Relaxed structures from a DFT study of Zn on Ga's site at the As core of the perfect 60° dislocation in GaAs (F-43m)

They can include metastable forms and reference structures, such as a clean host or a free molecule. Learned potentials proposed many of the starting structures, and made any amorphous part.

The defect in the dipole's cell (As288Ga287Zn, charge -1), relaxed in r2SCAN:
576
Lattice="18.9511 -19.7375 -0.8986 22.6495 19.7375 0.508 0 0 16.0337" pbc="T T T"
As 24.831 -0.432 -0.212
As 23.022 -3.708 0.029
Ga 18.354 -2.881 0.031
Ga 25.325 -2.869 0.028
Ga 23.185 -6.172 0.149
As 16.117 -3.754 0.114
As 20.654 -16.863 0.191
Ga 23.038 -16.031 0.184
As 23.197 -13.561 0.225
Ga 25.562 -12.768 0.245
As 25.611 -10.275 0.232
Ga 20.933 -9.453 0.219
As 20.879 -6.993 0.168
As 27.96 -6.916 0.215
Ga 16.277 -6.192 0.228
As 30.337 -3.432 0.194
Ga 16.129 -16.038 0.252
As 16.283 -13.585 0.312
Ga 18.587 -12.741 0.253
As 18.629 -10.285 0.26
Ga 27.955 -9.436 0.279
Ga 30.301 -5.99 0.277
Ga 11.649 -3.087 0.259
Ga 14.083 -9.501 0.382
As 14.032 -7.088 0.389
As 11.789 -10.289 0.491
Ga 32.874 -2.737 0.49
Ga 9.483 -6.368 0.59
As 40.429 -0.438 0.645
As 7.166 -7.049 0.698
As 9.465 -3.982 0.694
As 33.5 -0.316 0.729
Ga 35.91 0.447 0.679
Ga 5.181 -2.854 0.848
As 36.465 2.868 0.824
Ga 34.449 7.044 0.945
As 5.751 -0.434 1.031
Ga 1.206 0.438 1.019
Ga 32.142 3.97 0.998
As 32.135 6.358 1.047
Ga 8.188 0.38 1.06
As 8.847 2.78 1.126
As 29.906 3.11 1.136
Ga 29.818 10.282 1.146
Ga 27.565 7.077 1.231
As 27.525 9.496 1.244
Ga 11.392 3.515 1.302
As 11.317 6.045 1.28
As 25.317 6.19 1.348
Ga 13.663 6.936 1.338
As 13.662 9.456 1.283
Ga 22.976 10.283 1.343
Ga 25.335 13.591 1.323
Ga 25.449 3.745 1.412
As 18.411 6.156 1.414
Ga 20.714 6.985 1.405
As 20.672 9.447 1.373
Ga 16.006 10.278 1.351
As 23.03 12.739 1.368
As 16.065 12.766 1.353
Ga 18.425 13.56 1.39
As 18.62 16.023 1.448
As 25.508 16.044 1.399
Ga 20.996 16.864 1.449
As 16.261 2.835 1.481
As 23.217 2.861 1.511
Ga 18.558 3.686 1.504
As 14.483 -0.541 1.665
Ga 16.699 0.383 1.73
As 21.395 -0.441 1.792
As 28.277 -0.355 1.782
Ga 23.641 0.424 1.757
Ga 21.808 -2.883 2.01
As 19.535 -3.721 2.052
As 26.608 -3.655 2.076
Ga 14.945 -2.921 2.098
Ga 28.951 -2.768 2.129
Ga 30.271 0.907 2.067
As 17.206 -16.886 2.242
Ga 19.544 -16.023 2.202
As 19.716 -13.564 2.249
Ga 22.047 -12.734 2.229
As 22.098 -10.268 2.225
Ga 24.428 -9.452 2.226
As 17.429 -7.015 2.232
As 24.393 -6.976 2.169
Ga 19.708 -6.174 2.17
Ga 26.719 -6.135 2.196
Ga 15.191 -12.739 2.335
As 29.119 -10.304 2.308
Ga 17.492 -9.46 2.271
As 31.477 -6.882 2.313
As 12.736 -3.816 2.325
As 15.212 -10.309 2.369
Ga 12.868 -6.237 2.377
Ga 10.646 -9.516 2.518
Ga 33.853 -6.119 2.453
As 34.012 -3.634 2.5
As 10.618 -7.118 2.572
Ga 36.447 -2.861 2.557
Ga 6.083 -6.204 2.729
As 36.964 -0.431 2.67
Ga 39.345 0.42 2.652
As 6.174 -3.772 2.824
Ga 8.482 -3.093 2.752
Ga 32.574 0.733 2.779
Ga 35.468 3.791 2.849
As 35.545 6.212 2.928
As 9.113 -0.733 3.027
As 2.279 -0.416 3.015
Ga 4.669 0.432 3.032
As 33.177 3.087 2.971
As 5.216 2.864 3.086
Ga 7.666 3.628 3.128
Ga 31.001 7.119 3.075
As 30.97 9.52 3.128
Ga 28.765 3.906 3.159
As 7.765 6.12 3.161
As 28.723 6.313 3.218
As 12.688 2.71 3.347
Ga 10.14 6.909 3.259
As 24.116 9.458 3.339
Ga 12.49 10.324 3.268
Ga 26.398 10.309 3.265
As 26.432 12.744 3.309
As 26.602 2.916 3.423
Ga 15.003 3.638 3.445
As 14.885 6.127 3.367
As 21.886 6.162 3.414
Ga 17.21 6.968 3.404
Ga 24.164 7.009 3.357
As 17.182 9.447 3.364
Ga 19.51 10.265 3.377
As 19.571 12.731 3.391
Ga 21.901 13.564 3.381
As 22.096 16.021 3.442
Ga 24.433 16.89 3.416
Ga 13.218 0.242 3.542
As 19.772 2.857 3.536
Ga 22.043 3.705 3.499
Ga 20.178 0.411 3.75
Ga 27.052 0.501 3.737
As 17.926 -0.445 3.772
As 24.836 -0.431 3.804
As 23.026 -3.709 4.042
Ga 18.34 -2.881 4.029
Ga 25.329 -2.869 4.04
As 16.101 -3.754 4.117
As 20.649 -16.863 4.195
Ga 23.033 -16.024 4.193
As 23.195 -13.557 4.232
As 25.611 -10.271 4.241
Ga 20.935 -9.455 4.231
As 20.881 -6.995 4.181
As 27.96 -6.916 4.226
Ga 16.272 -6.192 4.234
Ga 23.187 -6.173 4.161
As 30.338 -3.433 4.203
Ga 16.131 -16.041 4.262
As 16.285 -13.588 4.324
Ga 25.56 -12.762 4.259
Ga 18.588 -12.742 4.263
As 18.63 -10.286 4.271
Ga 27.956 -9.435 4.294
Ga 30.301 -5.99 4.287
Ga 14.072 -9.471 4.374
As 14.01 -7.047 4.368
Ga 11.659 -3.028 4.386
As 11.167 -0.651 4.392
As 11.789 -10.285 4.502
Ga 32.875 -2.737 4.499
Ga 9.479 -6.366 4.604
As 40.413 -0.441 4.643
As 7.165 -7.048 4.712
As 9.479 -3.985 4.72
As 33.504 -0.316 4.738
Ga 35.914 0.446 4.689
As 36.466 2.868 4.833
Ga 5.175 -2.857 4.854
As 5.722 -0.443 5.035
Ga 8.168 0.322 5.01
Ga 1.18 0.441 5.013
Ga 32.143 3.972 5.007
Ga 34.45 7.047 4.954
As 8.835 2.743 5.132
As 29.908 3.112 5.145
As 32.137 6.361 5.056
Ga 27.565 7.077 5.24
Ga 29.819 10.283 5.156
Ga 11.371 3.448 5.303
As 11.32 6.003 5.278
Ga 13.655 6.921 5.348
As 13.658 9.445 5.292
As 27.526 9.496 5.253
Ga 25.334 13.588 5.33
Ga 25.447 3.744 5.421
As 18.407 6.152 5.424
As 25.317 6.189 5.357
Ga 20.712 6.982 5.413
As 20.67 9.444 5.381
Ga 16.001 10.27 5.359
Ga 22.974 10.281 5.351
As 23.028 12.737 5.375
As 16.061 12.76 5.361
Ga 18.421 13.556 5.397
As 25.504 16.039 5.402
As 16.26 2.834 5.499
As 23.214 2.86 5.52
Ga 18.558 3.685 5.516
As 18.615 16.02 5.454
Ga 20.988 16.86 5.453
As 14.469 -0.531 5.67
Ga 16.7 0.386 5.729
As 21.37 -0.441 5.797
As 28.283 -0.355 5.791
Ga 23.624 0.422 5.763
Ga 21.798 -2.882 6.015
As 19.522 -3.717 6.055
As 26.612 -3.654 6.086
Ga 14.939 -2.929 6.109
Ga 28.955 -2.769 6.139
Ga 30.276 0.909 6.077
As 17.209 -16.892 6.249
Ga 19.546 -16.028 6.211
Ga 22.049 -12.738 6.241
As 22.1 -10.272 6.235
Ga 24.43 -9.455 6.237
As 17.422 -7.012 6.24
As 24.395 -6.978 6.179
Ga 19.701 -6.171 6.175
Ga 26.72 -6.134 6.206
As 19.718 -13.568 6.258
Ga 15.188 -12.727 6.337
As 29.121 -10.324 6.314
Ga 17.488 -9.457 6.279
As 31.476 -6.888 6.321
As 15.202 -10.291 6.364
Ga 12.875 -6.266 6.398
As 12.752 -3.856 6.383
Ga 10.643 -9.515 6.53
Ga 33.852 -6.123 6.461
As 34.012 -3.637 6.509
As 10.615 -7.119 6.586
Ga 36.447 -2.863 6.566
Ga 6.075 -6.205 6.74
As 36.968 -0.434 6.68
Ga 39.352 0.415 6.664
As 6.158 -3.778 6.833
Ga 8.465 -3.093 6.767
Ga 32.578 0.734 6.787
Ga 35.47 3.792 6.857
As 35.545 6.214 6.937
As 2.233 -0.42 7.006
Ga 4.6 0.441 7.006
As 33.179 3.089 6.979
As 9.022 -0.724 7.053
As 5.207 2.86 7.087
Ga 7.664 3.613 7.138
Ga 31.001 7.118 7.084
As 30.968 9.518 7.138
Ga 28.764 3.906 7.167
As 7.764 6.11 7.163
As 28.722 6.313 7.226
Ga 10.145 6.877 7.265
As 24.113 9.455 7.347
Ga 12.488 10.316 7.276
Ga 26.395 10.306 7.273
As 26.425 12.74 7.318
As 12.67 2.698 7.363
As 26.602 2.915 7.43
As 14.878 6.117 7.378
As 21.883 6.158 7.422
Ga 17.204 6.961 7.415
Ga 24.161 7.006 7.365
As 17.177 9.441 7.372
Ga 19.505 10.26 7.385
As 19.567 12.726 7.398
Ga 21.896 13.56 7.388
As 22.086 16.017 7.446
Ga 24.421 16.884 7.417
As 19.767 2.855 7.548
Ga 14.989 3.628 7.463
Ga 22.039 3.701 7.509
Ga 13.157 0.232 7.555
Ga 27.051 0.5 7.74
As 17.892 -0.446 7.791
As 24.834 -0.432 7.804
Ga 20.154 0.408 7.76
As 23.022 -3.709 8.045
Ga 18.335 -2.88 8.039
Ga 25.326 -2.869 8.045
As 16.096 -3.748 8.133
As 20.651 -16.867 8.206
Ga 23.036 -16.035 8.203
As 23.198 -13.565 8.242
As 25.612 -10.279 8.25
Ga 20.935 -9.455 8.236
As 20.88 -6.994 8.184
As 27.961 -6.92 8.232
Ga 16.267 -6.189 8.246
Ga 23.186 -6.173 8.166
As 30.34 -3.434 8.211
Ga 16.132 -16.043 8.266
As 16.285 -13.59 8.322
Ga 25.564 -12.774 8.267
Ga 18.589 -12.745 8.27
As 18.631 -10.288 8.275
Ga 27.957 -9.441 8.296
Ga 30.301 -5.992 8.294
Ga 14.074 -9.481 8.386
As 14.012 -7.06 8.389
Ga 11.625 -3.024 8.402
As 11.097 -0.655 8.393
As 11.787 -10.285 8.512
Ga 32.877 -2.737 8.508
Ga 9.472 -6.36 8.617
As 7.161 -7.051 8.72
As 9.451 -3.983 8.743
As 40.42 -0.443 8.66
As 33.506 -0.317 8.746
Ga 35.917 0.445 8.698
As 36.467 2.867 8.84
Ga 5.148 -2.868 8.861
As 5.596 -0.443 9.008
Ga 7.988 0.261 9.028
Ga 1.191 0.437 9.034
Ga 32.143 3.971 9.015
Ga 34.449 7.047 8.964
As 8.796 2.691 9.131
As 32.136 6.359 9.064
As 29.907 3.11 9.152
Ga 27.564 7.076 9.248
Ga 29.815 10.282 9.164
Ga 11.34 3.393 9.334
As 11.314 5.972 9.292
As 13.655 9.437 9.3
As 27.523 9.495 9.261
Ga 25.324 13.583 9.338
Ga 25.447 3.744 9.429
As 18.402 6.145 9.433
As 25.316 6.188 9.365
Ga 13.645 6.908 9.36
Ga 20.706 6.977 9.422
As 20.666 9.439 9.389
Ga 15.998 10.266 9.368
Ga 22.969 10.277 9.359
As 23.02 12.732 9.383
As 16.06 12.757 9.369
Ga 18.42 13.554 9.406
As 25.484 16.031 9.408
As 16.247 2.825 9.513
As 23.214 2.86 9.528
Ga 18.548 3.677 9.527
As 18.615 16.018 9.463
Ga 20.99 16.859 9.464
As 14.387 -0.529 9.739
As 21.379 -0.442 9.792
As 28.279 -0.356 9.797
Ga 16.64 0.371 9.752
Ga 23.63 0.422 9.764
Ga 21.8 -2.883 10.02
As 19.527 -3.718 10.059
As 26.609 -3.656 10.092
Ga 14.929 -2.92 10.126
Ga 28.952 -2.769 10.145
Ga 30.274 0.906 10.081
Ga 19.546 -16.029 10.221
Ga 22.049 -12.739 10.247
As 22.099 -10.272 10.242
Ga 24.429 -9.456 10.243
As 17.428 -7.015 10.243
As 24.393 -6.978 10.185
Ga 19.705 -6.172 10.18
Ga 26.719 -6.136 10.211
As 17.207 -16.887 10.259
As 19.717 -13.569 10.266
Ga 15.193 -12.744 10.34
As 29.12 -10.319 10.318
Ga 17.492 -9.461 10.284
As 31.477 -6.886 10.328
As 15.213 -10.315 10.363
Ga 12.863 -6.267 10.408
As 12.741 -3.856 10.388
Ga 10.64 -9.516 10.54
Ga 33.853 -6.121 10.469
As 34.014 -3.636 10.518
As 10.605 -7.119 10.598
Ga 36.451 -2.863 10.576
Ga 6.073 -6.196 10.745
As 36.972 -0.433 10.691
Ga 39.356 0.418 10.677
As 6.165 -3.771 10.833
Ga 8.449 -2.984 10.763
Ga 32.576 0.732 10.793
As 9.118 -0.666 10.933
Ga 35.469 3.789 10.865
As 35.546 6.21 10.944
As 2.249 -0.421 11.036
As 33.178 3.086 10.986
Ga 4.625 0.428 11.055
As 5.211 2.852 11.103
Ga 7.675 3.597 11.137
Ga 30.999 7.116 11.092
As 30.966 9.516 11.146
Ga 28.763 3.905 11.174
As 7.766 6.099 11.175
As 28.721 6.311 11.234
Ga 10.142 6.886 11.262
Ga 12.488 10.318 11.281
Ga 26.393 10.308 11.281
As 26.425 12.741 11.324
As 12.664 2.636 11.4
As 26.601 2.914 11.438
As 14.874 6.109 11.386
As 21.884 6.16 11.43
Ga 17.199 6.958 11.423
Ga 24.161 7.007 11.373
As 17.176 9.439 11.38
As 24.113 9.455 11.355
Ga 19.504 10.26 11.393
As 19.567 12.726 11.407
Ga 21.895 13.56 11.397
Ga 24.42 16.884 11.43
Ga 14.97 3.611 11.477
Ga 22.039 3.703 11.517
As 22.086 16.017 11.458
As 19.769 2.857 11.555
Ga 27.048 0.499 11.748
As 17.923 -0.445 11.778
As 24.83 -0.433 11.812
Ga 13.247 0.165 11.806
Ga 20.174 0.409 11.753
Ga 18.341 -2.88 12.043
As 16.106 -3.753 12.134
As 23.021 -3.709 12.054
Ga 25.325 -2.87 12.052
As 20.651 -16.866 12.218
Ga 23.036 -16.034 12.21
Ga 20.934 -9.454 12.244
As 20.879 -6.994 12.193
As 27.96 -6.919 12.239
Ga 16.275 -6.192 12.247
Ga 23.184 -6.173 12.174
As 30.338 -3.433 12.219
Ga 16.131 -16.04 12.278
As 16.283 -13.587 12.336
As 23.197 -13.564 12.251
Ga 25.563 -12.772 12.27
Ga 18.588 -12.744 12.278
As 18.629 -10.287 12.284
As 25.612 -10.278 12.257
Ga 27.956 -9.439 12.301
Ga 30.301 -5.991 12.302
Ga 14.084 -9.513 12.378
As 14.034 -7.103 12.365
As 11.789 -10.293 12.517
Ga 11.673 -3.106 12.459
Ga 32.876 -2.737 12.515
Ga 9.46 -6.348 12.625
As 7.154 -7.054 12.726
As 9.443 -3.966 12.719
As 11.19 -0.752 12.72
As 40.425 -0.439 12.674
Ga 35.916 0.445 12.706
As 33.505 -0.317 12.754
As 36.467 2.868 12.849
Ga 5.157 -2.857 12.853
Ga 8.172 0.271 12.949
As 5.711 -0.451 13.036
Ga 32.142 3.969 13.022
Ga 34.448 7.041 12.97
Ga 1.199 0.436 13.055
As 8.84 2.715 13.148
As 32.134 6.356 13.072
As 29.906 3.11 13.16
Ga 29.813 10.279 13.171
Ga 11.366 3.462 13.331
As 11.318 6.012 13.29
Ga 27.563 7.074 13.255
As 13.659 9.45 13.306
As 27.521 9.493 13.268
Ga 25.328 13.587 13.344
Ga 25.447 3.743 13.437
As 18.409 6.158 13.44
As 25.315 6.187 13.373
Ga 13.654 6.927 13.363
Ga 20.712 6.985 13.429
As 20.67 9.446 13.397
Ga 16.003 10.274 13.375
Ga 22.973 10.281 13.367
As 23.025 12.737 13.391
As 16.064 12.763 13.378
Ga 18.423 13.558 13.415
As 25.493 16.036 13.417
As 16.262 2.828 13.518
As 23.214 2.86 13.536
Ga 18.552 3.69 13.533
As 18.619 16.022 13.474
Ga 20.995 16.862 13.476
As 14.553 -0.498 13.839
As 21.375 -0.439 13.805
As 28.278 -0.357 13.805
Ga 16.758 0.376 13.77
Ga 23.627 0.421 13.773
Ga 21.799 -2.881 14.03
As 19.526 -3.717 14.07
As 26.608 -3.655 14.1
Ga 14.964 -2.906 14.131
Ga 30.272 0.906 14.088
Ga 19.545 -16.025 14.23
As 24.393 -6.978 14.193
Ga 19.703 -6.17 14.19
Ga 26.718 -6.136 14.219
Ga 28.951 -2.77 14.153
As 17.207 -16.887 14.269
As 19.716 -13.566 14.275
Ga 22.048 -12.737 14.255
As 22.099 -10.271 14.251
As 29.12 -10.311 14.328
Ga 17.489 -9.459 14.294
Ga 24.429 -9.455 14.25
As 17.425 -7.014 14.254
As 31.477 -6.883 14.337
Ga 15.19 -12.734 14.356
As 15.207 -10.303 14.384
Ga 12.915 -6.373 14.403
As 12.838 -3.993 14.371
Ga 10.637 -9.521 14.543
Ga 33.854 -6.119 14.477
As 34.013 -3.634 14.526
As 10.618 -7.125 14.59
Ga 36.45 -2.861 14.585
As 36.969 -0.431 14.7
Ga 39.353 0.418 14.686
Ga 6.063 -6.221 14.754
As 6.121 -3.794 14.841
Ga 8.417 -3.12 14.77
Ga 32.574 0.732 14.801
Ga 35.468 3.79 14.874
As 2.285 -0.42 15.048
As 33.177 3.087 14.995
As 35.545 6.211 14.953
As 8.905 -0.729 15.072
Ga 4.678 0.427 15.05
As 5.218 2.859 15.11
Ga 7.669 3.61 15.129
Ga 30.998 7.113 15.1
Ga 28.763 3.904 15.183
As 7.767 6.108 15.181
As 28.72 6.31 15.242
As 30.964 9.512 15.153
As 11.308 -0.872 15.307
Ga 10.142 6.897 15.268
Ga 12.49 10.323 15.289
Ga 26.391 10.301 15.29
As 26.416 12.733 15.334
As 12.665 2.774 15.393
As 26.601 2.914 15.447
As 14.893 6.146 15.39
As 21.885 6.162 15.438
Ga 17.215 6.981 15.43
Ga 24.162 7.007 15.382
As 17.186 9.456 15.389
As 24.111 9.454 15.364
Ga 19.513 10.27 15.402
As 19.574 12.734 15.416
Ga 21.903 13.566 15.407
Ga 24.436 16.889 15.442
Ga 14.988 3.66 15.47
Ga 22.042 3.706 15.525
As 22.098 16.023 15.47
As 19.774 2.858 15.561
Zn 13.325 0.447 15.731
As 17.959 -0.445 15.821
Ga 20.198 0.414 15.788
Ga 27.048 0.499 15.757
